Calculated properties

potassium adatom on free-standing single-layer 1T-HfS2 by DFT-HSE06 (remark: depends on the cell's size; not checked against measurements) -> binding energy of the free neutral atom to the sheet (positive if bound) 2.45 eV
P_ad on free-standing ML 2H-MoS2 by r²SCAN+rVV10 (remark: the same atoms are lower as another defect; not checked against measurements) -> binding energy of the free neutral atom to the sheet (positive if bound) 0.78 eV
an adatom of Cr on free-standing monolayer h-BN by rev-vdW-DF2 (remark: not checked against measurements) -> binding energy of the free neutral atom to the sheet (positive if bound) 0.25 eV
intralayer C interstitial in free-standing monolayer 2H-WS2 by DFT-HSE06 (remark: the same atoms are lower as another defect; not checked against measurements) -> binding energy of the free neutral atom to the sheet (positive if bound) 2.50 eV
Hf atom at an interstitial site inside a suspended 1T-HfSe2 monolayer by rev-vdW-DF2 (remark: depends on the cell's size; the same atoms are lower as another defect; not checked against measurements) -> binding energy of the free neutral atom to the sheet (positive if bound) 4.84 eV
intralayer Se interstitial in free-standing monolayer Janus 2H-WSSe by DFT-HSE06 (remark: the same atoms are lower as another defect; not checked against measurements) -> binding energy of the free neutral atom to the sheet (positive if bound) -4.69 eV
Na_ad on free-standing ML 2H-MoSe2 by r²SCAN+rVV10 (remark: depends on the cell's size; a carrier spreads over the cell; not checked against measurements) -> binding energy of the free neutral atom to the sheet (positive if bound) 1.27 eV
an adatom of H on free-standing monolayer antimonene (buckled honeycomb) by DFT-HSE06 (remark: not checked against measurements) -> binding energy of the free neutral atom to the sheet (positive if bound) 1.14 eV
an adatom of Y on free-standing monolayer InSe by rev-vdW-DF2 (remark: the same atoms are lower as another defect; not checked against measurements) -> binding energy of the free neutral atom to the sheet (positive if bound) 3.58 eV
an adatom of Na on free-standing monolayer 2H-MoTe2 by rev-vdW-DF2 (remark: not checked against measurements) -> binding energy of the free neutral atom to the sheet (positive if bound) 0.94 eV
single fluorine atom adsorbed on a suspended GaSe monolayer by r²SCAN+rVV10 (remark: the same atoms are lower as another defect; not checked against measurements) -> binding energy of the free neutral atom to the sheet (positive if bound) 2.37 eV
Bi_ad on free-standing ML 2H-WSe2 by DFT-HSE06 (remark: lacks dispersion, which matters here; not checked against measurements) -> binding energy of the free neutral atom to the sheet (positive if bound) 0.05 eV
one O adatom on unsupported pentagonal single-layer PdSe2 by rev-vdW-DF2 (remark: not checked against measurements) -> binding energy of the free neutral atom to the sheet (positive if bound) 3.52 eV
potassium adatom on free-standing single-layer 1T-ZrS2 by rev-vdW-DF2 (remark: depends on the cell's size; not checked against measurements) -> binding energy of the free neutral atom to the sheet (positive if bound) 2.93 eV
an adatom of Pt on free-standing monolayer phosphorene by rev-vdW-DF2 (remark: not checked against measurements) -> binding energy of the free neutral atom to the sheet (positive if bound) 4.98 eV
single fluorine atom adsorbed on a suspended GaS monolayer by DFT-HSE06 (remark: the same atoms are lower as another defect; not checked against measurements) -> binding energy of the free neutral atom to the sheet (positive if bound) 2.25 eV